Simulation summary

| compound | case | functional | remark | result |
|---|---|---|---|---|
| hydroxylated (-111) surface of monoclinic HfO<sub>2</sub> with 2.3 terminal OH/nm² and 2.3 bridging OH/nm² | band of the skeletal bend at C bonded to C and two O (mixed with the skeletal bend at C bonded to C and three F; the lower in wavenumber of 2 such; one mode per cell) at the reacting site after the step OH* + CF3COOH → O2CCF3* + H2O, 1.3 nm² cell | r²SCAN+rVV10 | such values missed their lab check in r2SCAN+rVV10; the product may have lower forms | harmonic wavenumber 800 cm-1; harmonic wavenumber with D in place of H 798 cm-1 |
| gaseous SiH2Br⁺ | singlet, cation of: bromosilyl radical | ωB97X-D3(BJ) | - | harmonic wavenumber (mode 1 of 6 in ascending order) 548 cm-1; harmonic wavenumber (mode 2 of 6 in ascending order) 600 cm-1; harmonic wavenumber (mode 3 of 6 in ascending order) 694 cm-1; harmonic wavenumber (mode 4 of 6 in ascending order) 948 cm-1; harmonic wavenumber (mode 5 of 6 in ascending order) 2326 cm-1; harmonic wavenumber (mode 6 of 6 in ascending order) 2378 cm-1 |
| (OH + H)/Ge(100)-(2×1) with one pair on every dimer and all pairs oriented alike along the row | band of the skeletal bend at Mo bonded to Cl and three O (the higher in wavenumber of 2 such; one mode per cell) at the reacting site after the step O-H* + MoO2Cl2 → O-MoO2Cl* + HCl, 1.3 nm² cell | r²SCAN+rVV10 | the product may have lower forms | harmonic wavenumber 364 cm-1; harmonic wavenumber with D in place of H 363 cm-1 |
| bare Cu(111) | band of the Cu-S stretch of S bonded to C and two Cu (mixed with the skeletal bend at S bonded to C and two Cu; skeletal bend at CH2 bonded to C and S; one mode per cell) at the reacting site after the step EtSH → SEt* + H* (EtSH dissociates at a bond to H), 0.9 nm² cell | r²SCAN+rVV10 | such values missed their lab check in r2SCAN+rVV10; the product may have lower forms | harmonic wavenumber 355 cm-1; harmonic wavenumber with D in place of H 333 cm-1 |
| corundum (Al<sub>2</sub>O<sub>3</sub>) | (V<sub>O</sub> + C<sub>Al</sub>) complex, charge +3, C1 symmetry, local vibrational mode: the highest of 3 | r2SCAN | its lab check passed, but had no case like this | harmonic wavenumber 1478 cm-1; harmonic wavenumber (¹³C in place of ¹²C at the defect's C) 1435 cm-1; harmonic wavenumber (¹⁸O in place of ¹⁶O at an O 1.29 Å from the defect's C) 1466 cm-1 |
| Si<sub>3</sub>N<sub>4</sub> (amorphous, surface NH<sub>2</sub>: 4.3 nm⁻², surface NH: 4.3 nm⁻²) | band of the symmetric N-H stretch of NH2 bonded to Si (3 modes per cell), 1.2 nm² cell | rev-vdW-DF2 | such values missed their lab check in r2SCAN+rVV10; one small patch, and a learned potential made the glass | harmonic wavenumber (intensity-weighted mean) 3380 cm-1 |
| clean Si0.5Ge0.5(001)-2×1 | band of the antisymmetric As-H stretch of AsH2 bonded to Si (one mode per cell) at the reacting site after the step AsH3(g) → AsH2* + H* (at the two atoms of one dimer (bare Si and bare Si)), 2.5 nm² cell | r²SCAN+rVV10 | the product may have lower forms | harmonic wavenumber 2148 cm-1; anharmonic wavenumber (Morse estimate) 2068 cm-1; harmonic wavenumber with D in place of H 1529 cm-1 |
| otherwise H-covered Si(110) | band of the antisymmetric deformation of SiH3 bonded to Si (2 modes per cell) at the reacting site after the step Si2H6(g) → Si2H5* + H* (at two bonded surface atoms (bare Ge and bare Ge)), 1.3 nm² cell | PBEsol | the product may have lower forms | harmonic wavenumber (intensity-weighted mean) 887 cm-1 |